Crystal  System  Functional  Remark  Result
a free-standing (-101) film of 8 cation layers cut from monoclinic (P21/c) HfO2  with 4 H2O taken up on each face per 35 Å² cell  r2SCAN on r2SCAN+rVV10 geometries  the same calculation in r2SCAN+rVV10 missed its lab check  surface energy (mean of both faces, relative to the crystal and free H2O at 0 K) -0.58 J/m2; energy change from the bare film (per H2O taken up, negative if favorable) -1.187 eV
amorphous gallium zinc oxide with an atomic Ga:Zn ratio of 1:1  Ga atom (bonded to 4 O; 3.02 Å from the defect) at interstitial H (charge -1; as a hydroxyl; nearest metals Ga at 2.5 Å, Ga at 2.5 Å, Zn at 2.5 Å, Zn at 2.6 Å and Zn at 2.8 Å)  r²SCAN  such values missed their lab check; a learned potential made the glass; metals trap two of the electrons, and in HSE06 such forms are almost never as stable as charge +1  quadrupole coupling C_Q of ⁷¹Ga -7.3 MHz; field-gradient asymmetry η 0.83
reaction B2* → 2 B* on Al-terminated θ-CuAl2(001)  -  rev-vdW-DF2  the saddle has no imaginary mode on a rigid slab; the surface itself rearranges; the barrier may be too low, as DFT didn't follow the whole path  B-B distance in the transition state (breaking bond) 2.58 Å; net Bader charge on the adsorbate in the transition state -4.18 e; zero-point correction to the forward barrier -0.05 eV
single O-for-W substitution 3.1 Å under the terminating Si plane of tetragonal WSi₂(112)  relaxed O position: off-site  rev-vdW-DF2  this method missed its lab check on pure metals  substitution energy (O taken from gaseous H2O minus H2, W returned to solid W) 2.30 eV; segregation energy (from the like site 5.1 Å deep, negative if this site is favored) -0.76 eV
reaction [Au(NH₃)₂(H₂O)₂]³⁺ + NH₃ ⇌ [Au(NH₃)₃(H₂O)]³⁺ + H₂O in aqueous solution  -  PBE0-D3(BJ)/SMD//B3LYP-D4 with no outer waters  the same calculation in ωB97M-V/SMD missed its lab check; the method's mean absolute error on like measurements is 8.8 log units  log10 of the binding constant at 25 °C 18.1
reaction Co(acac)3* → Co(acac)2* + acac* on Si-terminated CoSi2(111)  acac: acetylacetonate  harmonic transition-state theory on optB88-vdW//rev-vdW-DF2  the same calculation in rev-vdW-DF2 missed its lab check on barriers; DFT didn't follow the whole path  log10 of the forward rate constant in s⁻¹ (200 °C) 7.6; log10 of the forward rate constant in s⁻¹ (300 °C) 8.8; log10 of the forward rate constant in s⁻¹ (400 °C) 9.6; log10 of the backward rate constant in s⁻¹ (300 °C, per site at unit coverages) -2.0; log10 of the reaction probability per collision from the gas (300 °C) -3.0
amorphous SiO2 with 4.1 OH per nm²  Zr atom (in C7H11NZr; bonded to N and 5 C, and to 2 O of the surface) of the adsorbed product of the step O-H* + O-Zr(C5H5)(NMe2)2* → (O)2Zr(C5H5)(NMe2)* + HNMe2 (earlier: ZrCp(NMe2)3 binds at O-H and loses NMe2 as HNMe2), coverage 0.69 per nm²  HSE06 ΔSCF on r2SCAN+rVV10 geometries  its lab check passed, but had no case like this; one small patch, and a learned potential made the glass; the surface is metastable, as it has a lower form; its calibration, in a metal, may not carry over; the product may have lower forms; less sure for a transition metal in a compound  core-level Zr 3d5/2 binding energy (from the vacuum level of the adsorbate-free surface, calibrated to one measured line) 187.51 eV
Sn single atom on defective free-standing 1H-WSe₂ monolayer with a seven-atom vacancy (1 W + its 6 Se neighbours)  -  RPBE on r2SCAN+rVV10 geometries  the same calculation in r2SCAN+rVV10 missed its lab check; the empty opening is metastable  binding energy (at its deepest site, against the free atom, positive if bound) 6.08 eV; energy relative to an adatom on the pristine sheet (at its deepest site) -5.62 eV